AlKO5W (No. 15) by r²SCAN -> conduction-band density-of-states effective mass 4.9 m_e, effective density of states for electrons at T = 300 K 2.7e+20 per cm³, energy difference between the first and second conduction bands 0.14 eV, hole eff. mass 4.5 m_e, density-of-states mass md* for holes 7.7 m_e, valence band effective density of states Nv at 300 K 5.3e+20 per cm³
C28H30MnN6O8S2 (P-1) by r2SCAN+rVV10 -> conduction-band density-of-states effective mass 7.1 m_e, effective density of states for electrons at T = 300 K 4.8e+20 per cm³, E(next same-spin CB) − E(lowest CB) 1.23 eV, energy distance to the bottom of the conduction band of opposite spin 0.00 eV, density-of-states mass md* for holes 11 m_e, valence band effective density of states Nv at 300 K 9.7e+20 per cm³
SrVF6 (P-1) by r2SCAN+U -> conduction-band density-of-states effective mass 4.1 m_e, effective density of states for electrons at T = 300 K 2e+20 per cm³, E(next same-spin CB) − E(lowest CB) 0.09 eV, energy distance to the bottom of the conduction band of opposite spin 0.76 eV, hole eff. mass 37 m_e, density-of-states mass md* for holes 19 m_e
NaAgPtF6 (P-31c) by r²SCAN -> conduction-band density-of-states effective mass 5.4 m_e, effective density of states for electrons at T = 300 K 3.1e+20 per cm³, energy difference between the first and second conduction bands 0.11 eV, hole eff. mass 3.5 m_e, density-of-states mass md* for holes 9.1 m_e, valence band effective density of states Nv at 300 K 6.9e+20 per cm³